Computed values

Calculations on LaLu2Ag (space group P4mm) with GGA-PBEsol yield a N(E) within ~0.4 eV of E$_{F}$ of 1.304 states/eV per atom and an ω$_{max}$(Γ) of the simulation cell of 114.7 1/cm.
Calculations on tetragonal YPdMgGe$_{2}$ (space group I$\bar{4}$m2, no. 119) with HSE06 hybrid DFT yield a volume per atom of 19 Å^3/atom.
Calculations on monoclinic BaPbTi$_{3}$O$_{8}$ (space group Cm, no. 8) with SevenNet-l3i5 (machine-learned potential) yield an ω$_{max}$(Γ) of the simulation cell of 651.1 1/cm.
Calculations on HfIrAuIn (space group F-43m) with PET-OMAD-S (machine-learned potential) yield a G$_{H}$ of 22.80 GPa, a Young's modulus E in the Hill approximation of 65.50 GPa, an elastic stiffness constant C$_{11}$ of 175.9 GPa, an elastic stiffness constant C$_{12}$ of 170.7 GPa, an elastic stiffness constant C$_{44}$ of 64.04 GPa and a Voigt-Reuss-Hill Poisson ratio ν$_{VRH}$ of 0.437.
With GGA-PBEsol, we obtain for W2RuAl (space group Cmmm) a lowest optical-branch frequency at the BZ center (negative for an imaginary mode) of 45.87 1/cm.
With r2SCAN meta-GGA, we obtain for hexagonal magnesium stannide (Mg$_{2}$Sn) (space group P6$_{3}$/mmc, no. 194) (on the lattice of Mg2Ga) a direction-averaged Drude plasma frequency of 8.144 eV, an intraband plasma frequency ω$_{p}$ (E ∥ ab) of 8.746 eV, a Drude plasma energy ħω_p along the c axis of 6.780 eV, a mean ρ$_{0}$ × λ over crystal directions of 10.10 10⁻¹⁶ Ω m², a (ρλ)_ab of 9.351 10⁻¹⁶ Ω m² and a ρλ product along [001] of 12.03 10⁻¹⁶ Ω m².
Calculations on monoclinic ordered Ga$_{0.2}$In$_{0.8}$As (space group Cm, no. 8) with r2SCAN meta-GGA yield an ω$_{max}$(Γ) of the simulation cell of 244.2 1/cm.
With GGA-PBEsol, we obtain for hexagonal La$_{2}$LiZnSi$_{2}$ (space group P$\bar{6}$m2, no. 187) (on the lattice of La2CuZnSi2) (remark: doubtful: two programs disagree under PBEsol) a ρλ product along [001] of 27.28 10⁻¹⁶ Ω m².
With HSE12s, we obtain for V6PtAl (space group Pm-3) a calculated bandgap of 0.0 eV.
Calculations on tetragonal Pb$_{4}$Bi$_{2}$O (space group I4/mmm, no. 139) with vdW-DF-cx yield a lowest optical-branch frequency at the BZ center (negative for an imaginary mode) of -88.01 1/cm.
With GGA-PBEsol, we obtain for tetragonal NdScSi (space group I4/mmm, no. 139) a highest spin magnetic moment among all atomic sites of 3.198 μB.
With r2SCAN50, we obtain for tetragonal MgLi$_{2}$SnSe$_{4}$ (space group I$\bar{4}$, no. 82) a volume per atom of 25 Å^3/atom.
With r2SCAN meta-GGA, we obtain for triclinic Rb$_{3}$LuBrCl$_{5}$ (space group P1, no. 1) a lattice parameter a of 7.487 Å, a b-axis lattice constant of 7.693 Å, a lattice parameter c of 8.054 Å, a crystallographic density D$_{x}$ of 3.250 g cm⁻³ and a mean nearest-neighbour (NN) spacing of 2.803 Å.
Calculations on tetragonal CaZn$_{2}$SSe$_{2}$ (space group I$\bar{4}$m2, no. 119) with PET-OMAD-S (machine-learned potential) (remark: doubtful: the cell is unstable against strain in DFT) yield an elastic stiffness constant C$_{11}$ of 83.87 GPa, an elastic stiffness constant C$_{12}$ of 25.72 GPa, an elastic stiffness constant C$_{13}$ of 46.85 GPa, an elastic stiffness constant C$_{33}$ of 79.56 GPa and an elastic stiffness constant C$_{44}$ of -79.33 GPa.
With HSEsol, we obtain for rhombohedral ordered In$_{0.5}$Ga$_{0.5}$P$_{0.25}$As$_{0.75}$ (space group R3m, no. 160) (at 1 GPa) a calculated smallest valence-to-conduction band gap at the same k-point of 0.556 eV.
Calculations on monoclinic BaHBrCl (space group Pm, no. 6) with r2SCAN meta-GGA yield an ω$_{max}$(Γ) of the simulation cell of 4384 1/cm and a ΔH$_{mix}$ relative to BaHBr$_{2}$ (P2/m) and BaHCl$_{2}$ (P2/m) of 11.70 meV per atom.
With LAK, we obtain for tetragonal Hf$_{3}$Si$_{2}$ (space group P4/mbm, no. 127) (-3% biaxial strain in the (110) plane, other dimensions held) a N(E) within ~0.2 eV of E$_{F}$ of 0.586 states/eV per atom.
With PET-OMat-S (machine-learned potential), we obtain for cubic Ca$_{4}$Co (space group Pm$\bar{3}$m, no. 221) an incompressibility of 25 GPa.
With HSE06 hybrid DFT, we obtain for cubic Sr$_{2}$CdTeO$_{6}$ (space group Fm$\bar{3}$m, no. 225) a formation energy per atom of -2.0 eV per atom.
Calculations on trigonal MoSi$_{2}$C$_{3}$ (space group P3m1, no. 156) with HSE06 hybrid DFT yield a volume per atom of 11 Å^3/atom.
Calculations on rhombohedral SrMgCuGa (space group R3m, no. 160) with r2SCAN meta-GGA (remark: doubtful) yield an average electron speed at the Fermi level of 5.418 10⁵ m/s.
Calculations on hexagonal CeNiAs (space group P6$_{3}$/mmc, no. 194) with PBEsol+SOC yield a calculated bandgap of 0.0 eV.
With MEAM (force field), we obtain for orthorhombic Pd$_{3}$Cu$_{5}$ (space group Cmmm, no. 65) (+1.6% uniaxial strain along [001]) a lowest optical-branch frequency at the BZ center (negative for an imaginary mode) of 84.03 1/cm.
With GGA-PBEsol, we obtain for monoclinic KLa$_{2}$NbO$_{6}$ (space group C2/m, no. 12) (-1% biaxial strain in the (001) plane) a volume per atom of 15 Å^3/atom.